Simulation summary

rhombohedral Pt-Zn-Ga compound Pt6ZnGa8 (space group R-3) by r2SCAN meta-GGA → N(EF) with SOC 0.22 per eV per atom
tetragonal Fr2CuO2 (francium copper oxide) (space group I4/mmm) by r2SCAN+rVV10 → Cu-3d N(EF) per eV per Cu atom 1.15, O-2p N(EF) per eV per O atom 1.00
triclinic C6H11NO2 (space group P-1) by r2SCAN+rVV10 → elastic modulus c45 -3.5 GPa, elastic modulus c46 0.3 GPa, elastic modulus c56 -1.7 GPa
rhombohedral Na3Ag3CoCl8 (sodium silver cobalt chloride) (space group R-3m) by r2SCAN+U → Co–Cl nearest-neighbor distance 2.49 angstrom, Ag–Cl nearest-neighbor distance 2.77 angstrom, Na–Cl nearest-neighbor distance 2.77 angstrom
triclinic NbH10C4OS2Cl3 (space group P1) by r2SCAN+rVV10 → elastic modulus c11 18.0 GPa, elastic modulus c12 8.8 GPa, elastic modulus c13 6.3 GPa, elastic modulus c22 21.8 GPa, elastic modulus c23 4.3 GPa, elastic modulus c33 26.3 GPa
monoclinic Zn-In-Ga compound Zn2InGa6 (space group C2/m) by r2SCAN meta-GGA → lightness (L*) 94, a* (CIELAB colour) 0.00, CIELAB b* 0.00, CIE 1976 a,b chroma 0.00
monoclinic AgBi2NbO6 (silver bismuth niobium oxide) (space group P2_1/c) by r2SCAN meta-GGA → mean atomic volume 14.7 Å^3/atom
monoclinic BaAs2 (barium arsenide) (space group P2_1/c) by r2SCAN+rVV10 → formation energy relative to the convex hull 1 meV per atom, E_coh 3.77 eV atom⁻¹, D_calc 5.32 g/cm^3